According to GGA-PBEsol, Ta2TiCo9 (space group P-3m1) (+3% equibiaxial strain in (0001), other strain components zero) has a lowest optical phonon at the zone centre (negative if imaginary) of 94.06 cm⁻¹.